We ran HSE06 hybrid DFT on MnCs2I6 (Fm-3m, cubic) (remark: doubtful: the cell isn't fully relaxed) and found that its magnetic moment per atom is 0.3 Bohr magnetons per atom. We ran HSE06+D3(BJ) on a 2D sheet of ReMo4S9Te (Cm, monoclinic) (1 layer) and found that its magnetic moment per atom is 0.0 Bohr magnetons per atom. We ran BEEF-vdW on Co4Ir3 (R3m, rhombohedral) and found that its magnetic moment per atom is 1.0 Bohr magnetons per atom. We ran r2SCAN+SOC on a film, in (001) orientation, of PtCo (about 7 Å thick, with Pd for the outermost Pt) and found that its magnetic moment per atom is 1.1 Bohr magnetons per atom. When the MnMgSi(100) surface (P4/nmm, tetragonal) (3.8 Å film) is calculated with DFT (PBEsol), the magnetic moment per atom is 0.9 Bohr magnetons per atom. We ran HSE06 hybrid DFT on PtFeTi2N (Cmmm, orthorhombic) and found that its magnetic moment per atom is 0.5 Bohr magnetons per atom. We ran HISS on the BiNiO4(110) surface (I4_1md, tetragonal) (4.7 Å film) and found that its magnetic moment per atom is 0.2 Bohr magnetons per atom. When the NiTbMg(001) surface (Cmcm, orthorhombic) (5.9 Å film) is calculated with DFT (PBEsol), the magnetic moment per atom is 2.0 Bohr magnetons per atom. When the NpAsS(100) surface (P4/nmm, tetragonal) (3.8 Å film) is calculated with DFT-LDA, the magnetic moment per atom is 1.3 Bohr magnetons per atom. We ran DFT-LDA on the PtPu(001) surface (Cmcm, orthorhombic) (8.5 Å film) and found that its magnetic moment per atom is 2.7 Bohr magnetons per atom. We ran DFT (PBEsol) on Al4Rh3Mn (P4/mmm, tetragonal) and found that its magnetic moment per atom is 0.2 Bohr magnetons per atom. When the GaCrAg2F8(010) surface (Cmmm, orthorhombic) (11.4 Å film) is calculated with DFT (PBEsol), the magnetic moment per atom is 0.2 Bohr magnetons per atom.